When (NH4)2C4O4 (ammonium squarate) (space group P21/c, #14) is calculated with r2SCAN+rVV10, the energy above the convex hull is 160 meV atom⁻¹, the cohesive energy per atom is 4.52 eV per atom and the calculated density is 1.63 g/cm^3.
We ran r2SCAN+SOC on the manganese zirconium tungsten oxide Mn2ZrWO8 (space group Cmmm, #65) and found that its MCA constant is 1.68 MJ/m³ and its magnetic anisotropy energy (MAE) is 0.73 meV per magnetic atom.